We ran r2SCAN+rVV10 on AuInTe2 in I-42m and found that its hole effective mass in the ab plane is 0.36 m0 and its hole effective mass along [001] is 1.0 m0. When PbThTe3 in P21/m is calculated with r2SCAN+rVV10 shifted to the HSE06 gap, the theoretical onset energy in excess of the band gap E_g is 0.17 eV, the photon energy at which the direct absorption coefficient reaches 10 μm⁻¹ is 2.04 eV, the linear absorption coefficient (direct transitions, 589 nm) is 12 per μm and the photovoltaic efficiency limit of a 0.5 μm film from direct optical transitions is 28.5 %.